Calculated properties

With r²SCAN+rVV10, we obtain for the band of the C-H stretch of CH3 bonded to N (the higher in wavenumber of 2 such; 2 modes per cell) at the reacting site after the step SiMe3(NMe2) → SiMe3* + NMe2* on Rh(111) (clean) (1.0 nm² supercell) (remark: not checked against measurements; the product may have lower forms) an infrared intensity (per cell, field normal to the surface) of 32 km/mol.
Calculations on a Si dangling bond (backed by three Si) near the interface of HfO2 on Si(001) (0.7 Å into the Si from interface 2, the lower (001) face of Si against HfO2, total charge 0, reaction: Si-H + NH3 → Si-NH2 + H2) with HSE06 (remark: one path at one site in one model; an end point may not be fully relaxed; not checked against measurements) yield an energy of the initial state relative to the neutral passivated site alone and NH3 in the gas of -0.34 eV.
Calculations on a surface Ru atom (bonded to 9 Ru, and to Zn of the adsorbate; 1.2 Å below the adsorbate-free surface's top heavy atom) beside reacted ZnEt2 (split into C2H5Zn (on Ru) and C2H5 (on Ru)) on Ru(0001), with a quarter layer of O in hcp hollows (2×2) (coverage 0.57 per nm²) with r²SCAN on r²SCAN+rVV10 geometries (remark: other products may be lower) yield a Bader charge of Ru (ground state) of -0.07 e and a Bader charge of Ru (with the core hole, counting its charge) of -0.35 e.
Calculations on the transition state of the gas-phase ligand exchange Pt(CH3)2(cod) + SiH2Cl2 → PtH(CH3)(cod) + SiHCl2CH3 (singlet path, step 1 of 2; cod: 1,5-cyclooctadiene) with ωB97X-D3(BJ) yield a magnitude of the imaginary frequency of 93 cm-1, a Pt-Si distance (additional bond between the two reactants) of 2.61 Å, a Pt-Si Mayer bond order (additional bond between the two reactants) of 0.36 and a total Hirshfeld charge on the first reactant's atoms of 0.13 e.
Calculations on Mg on the B site paired with O on the N site ($\mathrm{Mg_{B}}$–$\mathrm{O_{N}}$) in cubic BN (defect charge of 0) with r2SCAN (remark: such values missed their lab check) yield an initial-state N 1s binding-energy shift from the perfect crystal (mean over 3 atoms 2.3 Å from the defect's centre) of -1.64 eV, an initial-state N 1s binding-energy shift from the perfect crystal (mean over 5 atoms 2.6 Å from the defect's centre) of 0.30 eV and an initial-state N 1s binding-energy shift from the perfect crystal (mean over 3 atoms 3.1 Å from the defect's centre) of 0.26 eV.
Calculations on Ba on the Sb site ($\mathrm{Ba_{Sb}}$) in rhombohedral Sb$_2$Te$_3$ (μ$_i$ = μ$_i$(pure element) for every species) with rev-vdW-DF2 with HSE06 band edges (remark: an unsure finite-size correction; not checked against measurements) yield a formation energy with Fermi level in mid gap of -2.69 eV and a most stable charge with Fermi level in mid gap of -1 e.
With r²SCAN-D4//ωB97X-D3(BJ), we obtain for the reactant complex of the gas-phase reaction MoH2Cp2 + SiH(OSiH3)3 → MoH(Si(OSiH3)3)Cp2 + H2 (singlet; second reactant: a molecular model of a hydride; surface modeled: silica) (remark: not checked against measurements) an enthalpy at 298 K relative to the separated reactants of -26.2 kJ/mol.
With ωB97X-D3(BJ), we obtain for the gas-phase YCl$_3$···SiH(CH$_3$)$_3$ adduct formed prior to ligand exchange to YHCl$_2$ and SiCl(CH$_3$)$_3$ (spin-zero state) a Y-Cl distance (bond that the reaction breaks) of 2.46 Å, a Y-Cl Mayer bond order (bond that the reaction breaks) of 0.98, a Si-H distance (bond that the reaction breaks) of 1.51 Å, a Si-H Mayer bond order (bond that the reaction breaks) of 0.79, a Y-H distance (bond that the reaction forms) of 2.33 Å and a Y-H Mayer bond order (bond that the reaction forms) of 0.16.
Calculations on a Zn atom (bonded to 4 O; to 3 O without the defect; 3.64 Å from the defect) at interstitial H (charge -1; as H on metal; nearest metals Zn at 1.6 Å, In at 1.9 Å, In at 3.1 Å, In at 3.3 Å and Zn at 3.5 Å) in amorphous 2:1:3 indium-gallium-zinc oxide with r2SCAN (remark: such values missed their lab check; a learned potential made the glass; usually not the lowest form at this charge) yield a quadrupole coupling C_Q of ⁶⁷Zn of 30.6 MHz and a field-gradient asymmetry η of 0.41.
Calculations on the reaction OH* + MeOH → OMe* + H2O (surface group's replacement) on ($\bar{1}$11) surface of monoclinic HfO$_2$, hydroxylated with 2.3 terminal and 2.3 bridging OH per nm² (1.31 nm² surface cell) with r²SCAN+rVV10 (remark: not checked against measurements) yield an adsorption energy before reaction (negative if bound) of -1.48 eV, a reaction energy (from the separated reactants to the separated products) of -0.03 eV, a reaction energy (from the separated reactants to the adsorbed products, before desorption) of -1.19 eV and a desorption energy of the gaseous product of 1.16 eV.
With LAK on r²SCAN geometries, we obtain for an O atom (bonded to 2 In, 1 Ga and 1 Zn; 3.32 Å from the defect) at an O vacancy (charge 0; the missing O was bonded to 3 In and 1 Zn; nearest metals In at 1.7 Å, Zn at 1.8 Å, In at 2.1 Å, In at 2.6 Å and Zn at 3.5 Å) in amorphous 2:1:2 indium-gallium-zinc oxide (remark: such values missed their lab check; a learned potential made the glass) a quadrupole coupling C_Q of ¹⁷O of -3.33 MHz.
With r2SCAN, we obtain for the F-43m InSb host with silicon incorporated at 6.25% of the indium lattice positions (9.0×10²⁰ cm⁻³) (without spin-orbit coupling, r2SCAN+rVV10 cell size and shape kept as before doping, periodically spaced neutral dopants) (remark: the same calculation in HSE06 missed its lab check; the Fermi level is uncertain; the doped cell's gap is inverted; the sampled k-points may miss some valleys) a Fermi level above the valence band edge of 1.033 eV and a rise of the absorption edge of 1.001 eV.
With HSE06, we obtain for Os on the Zr site ($\mathrm{Os_{Zr}}$) in monoclinic ZrO$_2$ (spin-1/2 center with charge -3 and roughly C1 symmetry) (remark: this charge is never the stable one) a net spin on all the O atoms of 0.15 electrons, a net spin on all the Os atoms of 0.91 electrons and a net spin on all the Zr atoms of -0.06 electrons.
With ωB97M-V//ωB97X-D3(BJ), we obtain for the gas-phase insertion SiH2I2 + SiF2 → SiH2ISiF2I a reaction enthalpy at 298 K of -115.5 kJ/mol, a Gibbs energy of reaction at 100 °C and 1 bar of -55.6 kJ/mol, a Gibbs energy of reaction at 200 °C and 1 bar of -39.1 kJ/mol, a Gibbs energy of reaction at 300 °C and 1 bar of -22.6 kJ/mol and a Gibbs energy of reaction at 400 °C and 1 bar of -6.3 kJ/mol.
Calculations on the reaction O-VO(OiPr)2* + H2O + H2O → O-VO(OH)(OiPr)* + iPrOH + H2O (co-reactant's ligand exchange; following O-H* + VO(OiPr)3 → O-VO(OiPr)2* + iPrOH; the grafted V is bonded to one O of the surface) on low-cristobalite SiO$_2$(101) with 4.9 single silanol groups per square nanometre (surface cell area 1.63 nm²) with transition-state theory on ωB97M-V//r²SCAN+rVV10 (remark: r2SCAN+rVV10 missed its lab check on barriers; a higher saddle may lie on the way; the products lie above the transition state) yield a log10 of the rate constant of crossing the barrier in s⁻¹ (from the adsorbed state, 100 °C) of 0.0, a log10 of the rate constant of crossing the barrier in s⁻¹ (from the adsorbed state, 200 °C) of 2.4, a log10 of the rate constant of crossing the barrier in s⁻¹ (from the adsorbed state, 300 °C) of 3.9 and a log10 of the rate constant of crossing the barrier in s⁻¹ (from the adsorbed state, 400 °C) of 4.9.
With r2SCAN, we obtain for an O atom (bonded to 1 In, 1 Ga and 1 Zn; 3.04 Å from the defect) at interstitial H (charge +1; as a hydroxyl; nearest metals Zn at 2.4 Å, Ga at 2.6 Å, Zn at 2.6 Å, Zn at 2.7 Å and In at 2.8 Å) in amorphous In-Ga-Zn oxide (In:Ga:Zn = 5:1:6) (remark: such values missed their lab check; a learned potential made the glass) a quadrupole coupling C_Q of ¹⁷O of 4.86 MHz and a field-gradient asymmetry η of 0.12.
Calculations on the reaction Ge-H* + SiH2Cl2 → Ge-SiH2Cl* + HCl (ligand exchange on a hydrogen-ended surface) on Ge(100)-(2×1) with H-Ge-Ge-H surface dimers (surface cell area 1.28 nm²) with rev-vdW-DF2//r²SCAN+rVV10 (remark: not checked against measurements) yield an adsorption energy before reaction (negative if bound) of -0.26 eV, a reaction energy (from the separated reactants to the separated products) of 0.45 eV, a reaction energy (from the separated reactants to the adsorbed products, before desorption) of 0.25 eV and a desorption energy of the gaseous product of 0.20 eV.
Calculations on the gas-phase reaction Si(CH3)2(N(CH3)2)2 + Si(OH)3(Si(OH)3) → Si(CH3)2(N(CH3)2)(Si(OH)3) + Si(OH)3(N(CH3)2) (second reactant: a molecular model of an oxygen vacancy, which is an Si-Si bond; surface modeled: silica) with ωB97M-V on a saddle from the learned potential OrbMol-v2 (remark: not checked against measurements; DFT didn't confirm this saddle) yield a transition-state electronic energy relative to the separated reactants (singlet path) of 111.4 kJ/mol.
With r²SCAN molecular dynamics, we obtain for the W knock-on in WSe$_2$ (2H phase, CN = 6 (Se), 150-atom supercell, T = 0 K, r2SCAN+rVV10 lattice parameters, v₀ ∥ [-1 0.52 0.48 0.11], 36° from a bond axis, miss distance 0.9 Å to the W atom 3.2 Å ahead) a greatest kinetic energy of any other atom (after a recoil of 35.7 eV) of 12.1 eV, a greatest kinetic energy of any other atom (after a recoil of 42.8 eV) of 15.4 eV, a greatest kinetic energy of any other atom (after a recoil of 46.9 eV) of 17.2 eV and a greatest kinetic energy of any other atom (after a recoil of 51.4 eV) of 19.0 eV.
With HSE06 (relaxed in HSE06), we obtain for Cl_O in low-density a-InGaZnO$_4$ (5.24 g/cm³) (relative to half a molecule each of Cl$_2$ and O$_2$, electron chemical potential at the CBM, O site with original nearest neighbours Ga at 1.86, 1.90 Å and Zn at 2.03, 2.27 Å) (remark: a learned potential made the glass; not checked against measurements; one site in one model; it settled at another place or with other bonds; includes a lasting rearrangement of the glass) a formation energy (charge +1) of 1.69 eV.
Calculations on zinc blende Zn0.67Mg0.33O with Sr on 4.17% of the cation sites (stress-free, one quasi-random Zn30Mg16Sr2O48 cell) with HSE06 on r²SCAN+rVV10 geometries (remark: this method missed its lab check) yield a calculated band gap (counting any defect levels) of 3.27 eV.
Calculations on the reaction Hf(OiPr)3* + F* → Hf vacancy + HfF(OiPr)3(g) at a top Hf atom (originally bonded to 6 F; already out on the surface, 6.3 Å from its lattice site) on surface-fluorinated monoclinic HfO$_2$($\bar{1}$11) (F coverage: 18.3 atoms/nm²) (restructured surface, 1.31 nm² supercell) with r²SCAN+rVV10 (remark: not checked against measurements; includes a rearrangement of the surface; the surface has many rebuilt forms, and lower ones may exist; the surface is metastable, as it has a lower form) yield a desorption energy of the etch product of 3.79 eV.
With ωB97M-V/C-PCM//B3LYP-D4, we obtain for Ge–Si bond cleavage in Ge(SiH$_3$)(OH)$_2$-SiH$_3$ (a cluster model of SiGe) by HF$_2$⁻ in aqueous solution (associative pathway, 6 additional explicit waters, etchant concentration 1 mol/L) (remark: this method missed its lab check; the change with temperature is unreliable; ωB97M-V's barriers for Ge and SiGe are far above those from measured etch rates) a log10 of the Eyring rate per bond in s⁻¹ (80 °C, 1 mol/L of etchant) of -8.9.
With r²SCAN on r²SCAN+rVV10 geometries, we obtain for a surface Ta atom (bonded to 10 Ta, and to 2 C and Mg of the adsorbate; 0.3 Å above the adsorbate-free surface's top heavy atom; one of 3 alike) beside reacted MgCp2 (split into C10H8Mg (on Ta) and 2 × H (on Ta)) on Ta(110) (clean surface) (adsorbed at an areal density of 0.81/nm²) (remark: other products may be lower) a Bader charge of Ta (ground state) of 0.31 e, a Bader charge of Ta (with the core hole, counting its charge) of -0.40 e and a range of the initial-state Ta 4f7/2 shifts over the like atoms (highest less lowest) of 0.40 eV.